Calculated properties

crystal	case	functional	remark	result
surface reaction RuCl2(CO)3* + Zn* ⟶ RuCl(CO)3* + ZnCl* on the Ru(0001) slab	-	harmonic transition-state theory on RPBE//rev-vdW-DF2	only an estimate, as no saddle converged	log10 of the forward rate constant in s⁻¹ (200 °C, per site at unit coverages) 8.2; log10 of the forward rate constant in s⁻¹ (300 °C, per site at unit coverages) 9.0; log10 of the forward rate constant in s⁻¹ (400 °C, per site at unit coverages) 9.5; log10 of the backward rate constant in s⁻¹ (300 °C, per site at unit coverages) 4.9
reaction Rh(EtCp)(cod)* + O* → Rh(cod)* + cyclo[C(CH2CH3)(O)CHCHCHCH]* on Rh(111)	cod: 1,5-cyclooctadiene	harmonic transition-state theory on RPBE//rev-vdW-DF2	the path may rise further; only an estimate, as no saddle converged	log10 of the forward rate constant in s⁻¹ (200 °C, per site at unit coverages) 5.5; log10 of the forward rate constant in s⁻¹ (300 °C, per site at unit coverages) 6.7; log10 of the forward rate constant in s⁻¹ (400 °C, per site at unit coverages) 7.5; log10 of the backward rate constant in s⁻¹ (300 °C, per site at unit coverages) 1.7
CH3NC(CH2)NCH3(ads) → CH3NCCH2(ads) + CH3N(ads) on IrSi(011) with Si termination, axes b < a < c	-	harmonic transition-state theory on rev-vdW-DF2	this method missed its lab check on barriers	log10 of the forward rate constant in s⁻¹ (200 °C) 2.2; log10 of the forward rate constant in s⁻¹ (300 °C) 4.2; log10 of the forward rate constant in s⁻¹ (400 °C) 5.5; log10 of the backward rate constant in s⁻¹ (300 °C, per site at unit coverages) 5.5
SiH3CH3(ads) → CH3(ads) + SiH3(ads) on Mo(110)	-	harmonic transition-state theory on rev-vdW-DF2	this method missed its lab check on barriers; it probably has a faster way to split	log10 of the forward rate constant in s⁻¹ (200 °C) 8.2; log10 of the forward rate constant in s⁻¹ (300 °C) 9.1; log10 of the forward rate constant in s⁻¹ (400 °C) 9.7; log10 of the backward rate constant in s⁻¹ (300 °C, per site at unit coverages) 3.8; log10 of the reaction probability per collision from the gas (300 °C) 0.0
AlH(CH3)2I(ads) → AlH(CH3)I(ads) + CH3(ads) on mixed-terminated (Al/Sc) Al3Sc(111)	-	harmonic transition-state theory on RPBE//rev-vdW-DF2	only an estimate, as no saddle converged; further bonds break past the saddle	log10 of the forward rate constant in s⁻¹ (200 °C) 2.4; log10 of the forward rate constant in s⁻¹ (300 °C) 4.3; log10 of the forward rate constant in s⁻¹ (400 °C) 5.6; log10 of the backward rate constant in s⁻¹ (300 °C, per site at unit coverages) 4.8
SiIOCH(CH3)2* → CH3CH(CH3)O* + SiI* on Si-terminated C54-TiSi2(111)	-	harmonic transition-state theory on rev-vdW-DF2	this method missed its lab check on barriers	log10 of the forward rate constant in s⁻¹ (200 °C) 5.3; log10 of the forward rate constant in s⁻¹ (300 °C) 6.4; log10 of the forward rate constant in s⁻¹ (400 °C) 7.2; log10 of the backward rate constant in s⁻¹ (300 °C, per site at unit coverages) 8.0
decomposition of chemisorbed or physisorbed Ti(NH2)Br2 to surface-bound Ti(NH)Br2 and H on N/Ti-terminated TiN(100)	-	harmonic transition-state theory on optB88-vdW//rev-vdW-DF2	the same calculation in rev-vdW-DF2 missed its lab check on barriers	log10 of the forward rate constant in s⁻¹ (200 °C) 3.2; log10 of the forward rate constant in s⁻¹ (300 °C) 4.9; log10 of the forward rate constant in s⁻¹ (400 °C) 6.0; log10 of the backward rate constant in s⁻¹ (300 °C, per site at unit coverages) 6.1
reaction Ir(hfac)* + O* → Ir(CF3C(O)CC(CF3)O)* + OH* on Ir(211)	hfac: hexafluoroacetylacetonate	harmonic transition-state theory on optB88-vdW//rev-vdW-DF2	the same calculation in rev-vdW-DF2 missed its lab check on barriers	log10 of the forward rate constant in s⁻¹ (200 °C, per site at unit coverages) 0.4; log10 of the forward rate constant in s⁻¹ (300 °C, per site at unit coverages) 2.7; log10 of the forward rate constant in s⁻¹ (400 °C, per site at unit coverages) 4.4; log10 of the backward rate constant in s⁻¹ (300 °C, per site at unit coverages) 2.5
C2H5* → C2H4* + H* on the Si-terminated NbSi2(10-12) surface	-	harmonic transition-state theory on r2SCAN+rVV10//rev-vdW-DF2	the same calculation in rev-vdW-DF2 missed its lab check on barriers; the barrier may be too low, as DFT didn't follow the whole path	log10 of the forward rate constant in s⁻¹ (200 °C) -2.8; log10 of the forward rate constant in s⁻¹ (300 °C) -0.1; log10 of the forward rate constant in s⁻¹ (400 °C) 1.8; log10 of the backward rate constant in s⁻¹ (300 °C, per site at unit coverages) 1.3
*MoO2Br → *MoOBr + *O on t-MoSi2(112) (tetragonal phase, Si-terminated)	-	harmonic transition-state theory on RPBE//rev-vdW-DF2	the surface itself rearranges	log10 of the forward rate constant in s⁻¹ (200 °C) 0.9; log10 of the forward rate constant in s⁻¹ (300 °C) 3.0; log10 of the forward rate constant in s⁻¹ (400 °C) 4.5
surface reaction H2O2* + Cl* ⟶ OOH* + HCl* on the Ni(111) slab	-	harmonic transition-state theory on r2SCAN+rVV10//rev-vdW-DF2	the same calculation in rev-vdW-DF2 missed its lab check on barriers; only an estimate, as no saddle converged; a reactant or product has no intact minimum	log10 of the forward rate constant in s⁻¹ (200 °C, per site at unit coverages) 3.3; log10 of the forward rate constant in s⁻¹ (300 °C, per site at unit coverages) 4.9; log10 of the forward rate constant in s⁻¹ (400 °C, per site at unit coverages) 6.0
CH2NH* → CH2N* + H* on the Al-terminated Al3Ta(110) surface	-	harmonic transition-state theory on RPBE//rev-vdW-DF2	-	log10 of the forward rate constant in s⁻¹ (200 °C) 0.8; log10 of the forward rate constant in s⁻¹ (300 °C) 3.0; log10 of the forward rate constant in s⁻¹ (400 °C) 4.6; log10 of the backward rate constant in s⁻¹ (300 °C, per site at unit coverages) 4.0; log10 of the reaction probability per collision from the gas (300 °C) -8.3